First-principles data

hydroxylated monoclinic HfO2(-111) surface (2.3 terminal OH/nm², 2.3 bridging OH/nm²), surface Hf atom (bonded to 6 O, and to N of the adsorbate; 1.6 Å below the adsorbate-free surface's top heavy atom) beside intact adsorbed pyridine, adsorption density 0.76 nm⁻²; r²SCAN ΔSCF on r²SCAN+rVV10 geometries (remark: its lab check passed, but had no case like this; less sure for a transition metal in a compound); Hf 4f7/2 chemical shift referenced to the substrate's own Hf 4f7/2 line 0.20 eV; initial-state component of the Hf 4f7/2 binding energy shift with respect to the substrate line 0.13 eV; final-state contribution to the Hf 4f7/2 core-level shift relative to the substrate peak 0.07 eV
α-cristobalite SiO2(101) with 4.9 Q³ silanols/nm², Hf atom (in a molecule with no bond to the surface; bonded to 4 N) of intact adsorbed Hf(NEtMe)4, adsorption density 0.61 nm⁻²; r²SCAN ΔSCF on r²SCAN+rVV10 geometries (remark: not checked against measurements; at best metastable, as a reacted form is lower; less sure for a transition metal in a compound); chemical shift of the Hf 4f7/2 binding energy relative to hafnium bonded to 4 nitrogen atoms in gaseous tetrakis(ethylmethylamido)hafnium 0.23 eV; initial-state part of the Hf 4f7/2 shift (relative to Hf bonded to 4 N in gaseous Hf(NEtMe)4) 0.76 eV; final-state (screening) part of the Hf 4f7/2 shift (relative to Hf bonded to 4 N in gaseous Hf(NEtMe)4) -0.53 eV
β-Si3N4(0001) (6.0 NH2/nm², 6.0 NH/nm²), Hf atom (in C12H30HfN3; bonded to 3 N, and to 2 N of the surface) of the adsorbed product of the step N-H* + Hf(NEt2)4 → N-Hf(NEt2)3* + HNEt2, adsorption density 0.67 nm⁻²; PBEsol ΔSCF on r²SCAN+rVV10 geometries (remark: not checked against measurements; the product may have lower forms; less sure for a transition metal in a compound); core-level Hf 4f7/2 binding-energy shift (relative to Hf bonded to 4 N in gaseous Hf(NEt2)4) -0.76 eV
surface-hydroxylated (0001) α-Al2O3 (areal density of bridging OH = 15.3 nm⁻²), Hf atom (bonded to 4 O, and to O of the surface) of intact adsorbed Hf(OiPr)4, adsorption density 0.73 nm⁻²; PBEsol ΔSCF on r²SCAN+rVV10 geometries (remark: not checked against measurements; less sure for a transition metal in a compound); core-level Hf 4f7/2 binding-energy shift (relative to Hf bonded to 4 O in gaseous Hf(OiPr)4) -0.49 eV